{"formula": "Ag2As2S3TeSe2", "sg": "Cm", "xc": "PBE", "mean nearest-neighbour (NN) distance of tellurium for a coordination number of 4 [Å]": 2.776, "mean nearest-neighbour (NN) distance of selenium for a coordination number of 4 [Å]": 2.697}
{"formula": "Sn8Ge4PbSi3", "sg": "P3m1", "xc": "LDA", "remark": "doubtful: it includes the strain energy of another functional's geometry", "mixing enthalpy with respect to P3m1 Sn2GeSi and P3m1 Sn2GePb [meV per atom]": -3.551}